DFT results

At the r2SCAN, for its lowest face level, Ac3ThBi4 (space group Pm-3m) shows a surface formation energy per unit area of 0.50 J/m² and a work function Φ of 3.18 eV.

According to r2SCAN, for its lowest face, Ga2Mg2SrN4 (space group P4/m) has a surface formation energy per unit area of 1.19 J/m² and a surface ionization energy of 3.02 eV.